At the LAK on r2SCAN geometries level, an O atom (neighbours Ga at 1.84 Å (which has 4 O), Zn at 1.90 Å (3 O), Zn at 1.93 Å (4 O); 2.9 Å from the defect) at an O vacancy (charge +1; the missing O was bonded to 1 Ga and 2 Zn; nearest metals Ga at 1.6 Å, Zn at 1.9 Å, Zn at 1.9 Å, Zn at 3.4 Å and Zn at 3.5 Å) in amorphous Ga-Zn-O with Ga:Zn = 1:1 (remark: a learned potential made the glass; this form is never the stable one in HSE06) shows a s-projected atomic spin population (PAW sphere) of 0.006 electrons and a p-projected spin density integrated over the atomic PAW sphere of 0.034 electrons.